Calculations on an O vacancy with added NH near the a-SiO2/a-InGaZnO4 interface (1.2 Å from interface 2 on the amorphous InGaZnO4 side) with HISS (remark: one site in one model; the passivant doesn't stay bonded at the defect; the same calculation in HSE06 missed its lab check) yield a +2/0 CTL referenced to the VBM of amorphous InGaZnO4 of 1.57 eV.